First-principles data

compound; symmetry; method; shear modulus [GPa]; Young's modulus [GPa]
cubic HfMoMn4; No. 216; PBEsol; 87; 235